Computed values

Q: What does r2SCAN meta-GGA give for Ag at the coincidence interface of Rh(111) with Si-terminated 3C-SiC(111) (one solute atom per 0.75 nm², matched at 4:3 surface cells, rotated by 30°, SiC strained by 0.7% and 0.7%) (remark: this method missed its lab check; an idealized interface, with no sites tried inside the SiC; the conductor would break within itself first)?
A: The solute-induced change in the work of separation per solute atom in the Rice-Wang model, solute on the Rh side after fracture (negative = embrittling) is -0.72 eV and the ΔW_sep (solute on the Rh fracture surface) is -0.15 J m-2.

Task: estimate the RPBE result for indium at the coincidence-lattice interface of molybdenum (110) with the nitrogen-terminated (111) face of TiN (one solute atom per 0.98 nm², matched at 14:13 surface cells, rotated by 0.8°, TiN strained by 0.2% and -2.7%) (remark: the same calculation in r2SCAN missed its lab check; an idealized interface, with no sites tried inside the TiN; the fracture surfaces are metastable).
Answer: solute-induced change in the work of separation per solute atom in the Rice-Wang model, solute on the Mo side after fracture (negative = embrittling) -2.16 eV

Task: estimate the DFT (PBEsol) result for La in bcc Mo at the Σ = 3 symmetric tilt boundary, GB plane (112), rotation axis [1-10] (one solute atom per 0.73 nm²) (remark: only its sign in r2SCAN was checked against measurements).
Answer: ΔW_sep per solute atom (Rice-Wang), as-cleaved solute site, negative for embrittlement -4.07 eV

Q: What does DFT (PBEsol) give for magnesium at the coincidence-lattice interface of iridium (111) with the aluminum-terminated (0001) face of α-phase Al2O3 (one solute atom per 0.77 nm², matched at 3:1 surface cells, rotated by 30°, Al2O3 strained by -1.1% and -1.1%) (remark: the same calculation in r2SCAN missed its lab check; an idealized interface, with no sites tried inside the Al2O3; the cell's two interfaces act on each other across the thin layer)?
A: The solute-induced change in the work of separation per solute atom in the Rice-Wang model, solute on the Ir side after fracture (negative = embrittling) is -0.38 eV.

Task: estimate the RPBE result for Mn substituting for Co at the coincidence interface of Si-terminated CoSi2(111) with N-terminated wurtzite AlN(000-1) (one solute atom per 1.10 nm², matched at 9:13 surface cells, rotated by 13.9°, AlN strained by 0.7% and 0.7%) (remark: the same calculation in r2SCAN missed its lab check; an idealized interface, with no sites tried inside the AlN; the conductor would break within itself first).
Answer: Rice-Wang strengthening energy per solute atom (positive = strengthening, negative = embrittling), solute remaining on the CoSi2 surface 0.83 eV

Task: estimate the DFT (PBEsol) result for Cu substituting for Ti at the Σ3 (112)[1-10] symmetric tilt grain boundary in rock-salt TiN (one solute atom per 0.88 nm²) (remark: not checked against measurements).
Answer: Rice-Wang embrittlement energy per solute atom, signed negative for embrittlers and positive for cohesion enhancers, solute at its lowest-energy site on either fracture surface -0.68 eV

Q: What does RPBE+D4 give for substitutional Sb on a Si site at the tetragonal MoSi2(110)/bilayer-graphene coincidence interface (one solute atom per 0.71 nm², matched at 4:13 surface cells, rotated by 13.9°, graphene strained by 2.1% and 1.8%) (remark: the same calculation in r2SCAN missed its lab check; an idealized interface, with no sites tried inside the graphene)?
A: The Rice-Wang strengthening potency per solute atom for solute remaining on graphene after fracture (negative for an embrittler) is 3.79 eV.

Task: estimate the RPBE result for Ta at a Σ = 5 (001) twist boundary in fcc Ir (one solute atom per 0.74 nm²) (remark: only its sign in r2SCAN was checked against measurements).
Answer: Rice-Wang embrittlement energy per solute atom, signed negative for embrittlers and positive for cohesion enhancers, solute at its lowest-energy site on either fracture surface -0.13 eV

Task: estimate the RPBE result for Ti_Ru substitutional defect at the coincidence-site interface of RuAl(110) and Ta-terminated WC-structured TaN(0001) (one solute atom per 1.51 nm², matched at 6:10 surface cells, rotated by 24.7°, TaN strained by 1.6% and -0.5%) (remark: the same calculation in r2SCAN missed its lab check; an idealized interface, with no sites tried inside the TaN; the conductor would break within itself first).
Answer: Rice-Wang strengthening energy per solute atom (positive = strengthening, negative = embrittling), solute remaining on the RuAl surface -0.88 eV

Q: What does DFT (PBEsol) give for Co segregated to the coincidence interface between Ir(111) and TiN(001) (one solute atom per 1.02 nm², matched at 16:11 surface cells, rotated by 4.3°, TiN strained by 3.6% and 0.3%) (remark: the same calculation in r2SCAN missed its lab check; an idealized interface, with no sites tried inside the TiN)?
A: The solute-induced change in the work of separation per solute atom in the Rice-Wang model, solute on the Ir side after fracture (negative = embrittling) is 0.02 eV.

Q: What does r2SCAN meta-GGA give for Zr substituting for Cu at the (211) twin boundary in θ-CuAl2 (one solute atom per 0.74 nm²) (remark: not checked against measurements; a lower, rearranged form isn't counted; may depend strongly on the coverage)?
A: The Rice-Wang embrittlement energy per solute atom, signed negative for embrittlers and positive for cohesion enhancers, solute at its lowest-energy site on either fracture surface is -0.61 eV, the change in work of separation per unit area (solute at its most stable site on either fracture surface) is -0.13 J m-2 and the surface segregation energy from a substitutional site in bulk CuAl2, solute at its most stable site on either fracture surface (negative if bound) is -1.84 eV.

Q: What does RPBE give for Sb at the Cu/TiN coincidence phase boundary with (111) planes facing each other and N-terminated TiN (one solute atom per 0.66 nm², matched at 4:3 surface cells, rotated by 30°, TiN strained by -2.4% and -2.4%) (remark: the same calculation in r2SCAN missed its lab check; an idealized interface, with no sites tried inside the TiN)?
A: The Rice-Wang strengthening energy per solute atom (positive = strengthening, negative = embrittling), solute remaining on the TiN surface is -1.55 eV.